Simulation summary

Compound & Symmetry & System & Method & Remark & Result \\
\hline
wurtzite AlN & P63mc, hexagonal & oxygen dopant on a nitrogen site next to a titanium dopant on an aluminum site (O_N–Ti_Al), charge +1, spin 1/2, about Cs symmetry, nucleus: Al with 4 N at 1.87 to 1.91 Å, 2.98 Å from the atom with the most spin, mean of 2 alike & r2SCAN on HSE06 geometries & - & ²⁷Al nuclear quadrupole coupling constant (NQCC) 4.13 MHz; net spin within the atom's Voronoi cell 0.002 electrons \\
α-Al2O3 & R-3c, rhombohedral & carbon dopant on an oxygen site next to a lanthanum dopant on an aluminum site (C_O–La_Al), charge +1, spin 1/2, about C1 symmetry, nucleus: Al with 4 O at 1.75 to 2.14 Å and 1 C at 1.94 Å, 1.94 Å from the atom with the most spin & HSE06 & this charge is never the stable one; the sign means little, as η is near 1 & ²⁷Al nuclear quadrupole coupling constant (NQCC) -9.76 MHz; quadrupolar asymmetry parameter ηQ 0.97 \\